Calculated properties

Calculations on Co2NbIn (P4/mmm, no. 123) with r²SCAN yield a bare plasma frequency ωpl of 2.51 eV, an rms electron group velocity at EF of 2.77 ×10⁵ m/s, a bulk resistivity × electron mean free path of 26.2 ×10⁻¹⁶ Ω m², a lowest plasma frequency ωp of 1.55 eV, a plasma frequency along the direction where it is highest of 2.88 eV and a ρ0λ along the best axis of 18.7 ×10⁻¹⁶ Ω m².